Simulation summary

Task: estimate the LAK on r²SCAN geometries result for a Zn atom (bonded to 5 O; to 6 O without the defect; 3.54 Å from the defect) at interstitial H (charge -1; as H on metal; nearest metals Zn at 1.6 Å, Ga at 2.4 Å, Ga at 2.6 Å, Zn at 3.3 Å and Zn at 3.4 Å) in amorphous InGaZnO4 generated with a cooling rate of 270 K/ps (remark: such values missed their lab check; a learned potential made the glass; usually not the lowest form at this charge; includes a lasting rearrangement of the glass).
Answer: C_Q (e²qQ/h) of ⁶⁷Zn 13.4 MHz